DFT results

Task: estimate the HSE06 result for YAlSc4In2N8 (C2/m) (remark: doubtful: it includes the strain energy of another functional's geometry).
Answer: ΔH_mix relative to YSc2InN4 (P2/m) and AlSc2InN4 (P2/m) 30.11 meV per atom